Computed values

r2SCAN-L gives RhAl (space group P213, no. 198) an atomic volume of 13.9 Å3/atom. optB86b-vdW gives Xe (space group Fm-3m) (at 4.5 GPa) an atomic volume of 40.4 Å3/atom. MACE-MPA-0 (machine-learned potential) predicts that Ge2Sb2Te3S2 (space group Cm, no. 8) has an atomic volume of 29.8 Å3/atom. SevenNet-l3i5 (machine-learned potential) gives HfZrNi4 (space group F-43m, no. 216) an atomic volume of 13.9 Å3/atom.